ScPtSn in P6<sub>3</sub>mc
functional: DFT-PBEsol
ΔE<sub>f</sub>: -0.99 eV atom⁻¹

Ca<sub>3</sub>Ga<sub>2</sub>O<sub>6</sub> in I4/mmm
functional: DFT-PBEsol
softest optical mode frequency at q = 0 (negative if unstable): 63.23 cm-1
average high-frequency dielectric constant: 4.104
n<sub>avg</sub> (long-wavelength limit, mean over directions): 2.026
linear birefringence (e-ray index minus o-ray index): -0.060

VSn in I4/mmm
functional: DFT-r2SCAN
ab-plane ρ × λ: 10.99 10⁻¹⁶ Ω m²
ρ<sub>0λ</sub> along c: 58.42 10⁻¹⁶ Ω m²
ΔE relative to P6/mmm: 42.32 meV atom⁻¹

MnPbAl2 in I4/mmm, on the lattice of MnGaAl2
functional: DFT-HSE06
remark: doubtful; without LO-TO splitting
highest optical phonon frequency at Γ: 318 cm-1